DFT results

crystal; symmetry; method; result
Cu3Ge4As7; R3; a learned potential, quasi-harmonic to first order, on a structure that the potential relaxed and DFT didn't; thermal expansion along c at 300 K by a learned potential 7.3 10⁻⁶/K
Li2N2Th; P-3m1, trigonal; G0W0 from r2SCAN; calculated excess of the least direct gap over the band gap by G0W0, before the exciton 0.26 eV
Mo3Rh; Pm-3n, cubic; r2SCAN; volume 15.2 Å³/atom
Lu2Au; Pnma; r2SCAN; volume 24.2 Å³/atom